Task: estimate the DFT-r2SCAN result for Te-site Bi in ordered CdSe<sub>0.75</sub>Te<sub>0.25</sub> (P4/mmm, tetragonal) (substitution level 1/4).
Answer: lattice constant a 4.106 Å, lattice constant c 11.62 Å, mean distance from the doped site to its 6 nearest neighbours 2.966 Å and change in volume per atom 0.403 %

Q: What does DFT-PBEsol give for ordered PbS<sub>0.5</sub>Se<sub>0.5</sub> (P3m1, trigonal)?
A: The lattice constant a is 5.040 Å and the lattice constant c is 6.019 Å.

Q: What does DFT-PBE give for Ag<sub>2</sub>CdSn(010) surface (P2<sub>1</sub>/m, monoclinic) (7.2 Å slab)?
A: The surface energy is 0.47 J/m2.

Task: estimate the DFT-r2SCAN result for Ag<sub>3</sub>AsCa<sub>3</sub>Sb<sub>2</sub> (P-62m, hexagonal) (remark: doubtful: it includes the strain energy of another functional's geometry).
Answer: formation energy -0.80 eV/atom

Q: What does PET-OMat-S (machine-learned potential) give for Al<sub>3</sub>B<sub>2</sub>InN<sub>6</sub> (P1, triclinic)?
A: The formation energy is -0.95 eV/atom.

Q: What does PET-OMat-S (machine-learned potential) give for a neutral vacant N site (next to 3 Ga and 1 In) in AlGa<sub>6</sub>InN<sub>8</sub> (P-42m, tetragonal) (32-atom cell, chemical potentials of the pure elements)?
A: The formation energy is 2.03 eV.

Q: What does PBEsol+D3(BJ) give for In-site Sn (site 2 of 2) in AlGa<sub>3</sub>In<sub>2</sub>N<sub>6</sub> (Cm, monoclinic) (substitution level 1/6)?
A: The theoretical widest gap near the Fermi level is 1.035 eV and the theoretical gap between filled and empty levels is 0.000 eV.

Task: estimate the rVV10 result for As substituting for Se in MoSSe (P-6m2) (1 in 8) (remark: doubtful: the moment doesn't fit the electron count, so bands are partly filled on this k-mesh).
Answer: net spin moment of the cell 0.859 μB and largest spin moment on one atom 0.094 μB

Q: What does DFT-PBEsol give for the (100) surface of In2AlAs3 (I-4m2) (4.2 Å film)?
A: The surface energy is 0.53 J/m2.

Q: What does MACE-MPA-0 (machine-learned potential) give for Al<sub>2</sub>BiLaO<sub>6</sub> (P4/mmm, tetragonal)?
A: The volume is 11.1 Å³/atom.

Task: estimate the DFT-PBE result for GeN<sub>4</sub>SiZn<sub>2</sub> (Pc, monoclinic).
Answer: theoretical band gap 2.52 eV

Experiment gives Sb2Te3 (rhombohedral, R-3m) a formation enthalpy of -56.5 kJ/mol (298 K).
Q: What does SevenNet-0+D3(BJ) (machine-learned potential) give for diantimony tritelluride (Pnma, orthorhombic)?
A: The formation energy is -0.10 eV/atom.

Q: What does HSE06@PBE give for an isolated sheet of ordered AlSe<sub>0.5</sub>S<sub>0.5</sub> (P-3m1, trigonal) (1 ML) (remark: doubtful)?
A: The ionization energy is 6.52 eV.

Task: estimate the DFT-PBEsol result for O substituting for N in a sheet of BN (1 in 16).
Answer: lattice constant a 2.506 Å, height between the outermost atoms 0.000 Å, mean distance from the doped site to its 3 nearest neighbours 1.491 Å and change in area per atom 0.082 %

Task: estimate the revPBE result for a neutral Sn-on-Co antisite defect in quaternary Heusler CoMnNiSn (F-43m, cubic) (simulation box of 32 atoms).
Answer: density of states within about 0.4 eV of the Fermi level 0.671 states/eV per atom, spin polarisation near the Fermi level -34.90 %, net spin moment of the cell 39.12 μB and largest spin moment on one atom 3.621 μB

Task: estimate the DFT-r2SCAN result for lanthanum silver oxysulfide(100) surface (P4/nmm, tetragonal) (4.1 Å slab).
Answer: electron affinity 3.19 eV